Computed values

a (001)-oriented W3GeSi5 surface [C2, monoclinic] (19.9 Å film) was studied in MACE-MPA-0 (machine-learned potential), where its surface formation energy equals 1.79 J/m^2.
a (100)-oriented WMoN2 surface [Imm2, orthorhombic] (7.2 Å film) was studied in r2SCAN (remark: doubtful: it includes the strain energy of another functional's geometry), where its surface formation energy equals 2.06 J/m^2.
Within PBE, the (110) facet of niobium monophosphide (NbP) [I41md, tetragonal] (3.5 Å film) is found to have a surface formation energy of 2.08 J/m^2.
Within SevenNet-0 (machine-learned potential), a (11-20)-oriented Ga3PAsSb surface [P3m1, trigonal] (6.1 Å film) is found to have a surface formation energy of 0.48 J/m^2.
a (11-20)-oriented CSi3 surface [P3m1, trigonal] (6.7 Å film) was studied in Tersoff (force field), where its surface formation energy equals 0.91 J/m^2.
Within PET-MAD-S 1.6 (machine-learned potential), a (11-20)-oriented MgZnO2 surface [P3m1, trigonal] (8.2 Å film) is found to have a surface formation energy of 1.35 J/m^2.
The (110) surface of WMoGe2Si2 [P4mm] (9.3 Å film) was studied in PBEsol (remark: doubtful: it includes the strain energy of another functional's geometry), where its surface formation energy equals 2.20 J/m^2.
a (100)-oriented IrNiGaBi surface [Pmn21, orthorhombic] (7.8 Å film) was studied in LDA (remark: doubtful: it includes the strain energy of another functional's geometry), where its surface formation energy equals 1.19 J/m^2.
Within PBE, a (100)-oriented Hf3Ge2 surface [P4/mbm, tetragonal] (7.2 Å film) is found to have a surface formation energy of 2.11 J/m^2.
Within PET-OMat-S (machine-learned potential), a (11-20)-oriented PtSeTe surface [P3m1, trigonal] (9.8 Å film) is found to have a surface formation energy of 0.78 J/m^2.
Within LDA, the (110) surface of ZrSiO4 [I41/amd] (4.6 Å film) is found to have a surface formation energy of 1.52 J/m^2.
Within PBEsol, a (10-10)-oriented PdNiSi surface [P-62m, hexagonal] (16.0 Å film) (remark: doubtful: it includes the strain energy of another functional's geometry) is found to have a surface formation energy of 2.17 J/m^2.
Within r2SCAN, a (11-20)-oriented TlIn surface [R-3m, rhombohedral] (10.4 Å film) (remark: doubtful: it includes the strain energy of another functional's geometry) is found to have a surface formation energy of 0.35 J/m^2.
Within PBE, the (11-20) surface of ZrRuN2 [R-3m] (6.6 Å film) is found to have a surface formation energy of 2.56 J/m^2.
Within LDA, a (11-20)-oriented TaNbC2 surface [P-6m2, hexagonal] (7.3 Å film) is found to have a surface formation energy of 2.70 J/m^2.
Within RPBE, a (11-20)-oriented InGaTe2 surface [R-3m, rhombohedral] (4.2 Å film) (remark: doubtful: it includes the strain energy of another functional's geometry) is found to have a surface formation energy of -0.11 J/m^2.
Within PBEsol, a (010)-oriented Co3Al4 surface [Cm, monoclinic] (6.8 Å film) is found to have a surface formation energy of 2.37 J/m^2.
Within r2SCAN, a (11-20)-oriented delafossite copper(I) gallium oxide surface (4.5 Å film) is found to have a surface formation energy of 1.26 J/m^2.
a (001)-oriented C11b Hf2Cu surface (5.6 Å film) was studied in r2SCAN (remark: doubtful: it includes the strain energy of another functional's geometry), where its surface formation energy equals 2.69 J/m^2.
a (110)-oriented calcium acetylide-I surface [I4/mmm, tetragonal] (10.8 Å film) was studied in LAK (remark: doubtful: it includes the strain energy of another functional's geometry), where its surface formation energy equals 0.47 J/m^2.
a (100)-oriented Nb2CN surface [C2/m, monoclinic] (13.4 Å film) was studied in PBE, where its surface formation energy equals 1.33 J/m^2.
Within PET-OMat-S (machine-learned potential), a (111)-oriented cubic strontium dichloride surface (12.0 Å film) is found to have a surface formation energy of 0.17 J/m^2.
Within PBE, the (10-10) surface of wurtzite AlAs [P63mc] (17.4 Å film) is found to have a surface formation energy of 0.62 J/m^2.
Within PBE, the (11-20) surface of CsAsF6 [R-3] (11.1 Å film) (remark: doubtful: it includes the strain energy of another functional's geometry) is found to have a surface formation energy of 0.04 J/m^2.